Crystal & Symmetry & Functional & Result \\
\hline
cubic Ti$_{3}$Mn & Fm$\bar{3}$m & r2SCAN & density ρ 4.99 g/cm³; energy relative to competing phases -2 meV atom⁻¹; cohesive energy (E$_{coh}$) 4.38 eV per atom; density of states at the Fermi level 0.93 per eV per atom \\
trigonal PbNb$_{6}$Te$_{8}$ & P$\bar{3}$ & r2SCAN+rVV10 & mean atomic volume 24.2 Å³ per atom \\